Simulation summary

With SevenNet-l3i5 (machine-learned potential), we obtain for ZnCd3SSeTe2 (space group Pm, monoclinic) a volume per atom of 30.2 Å³ per atom.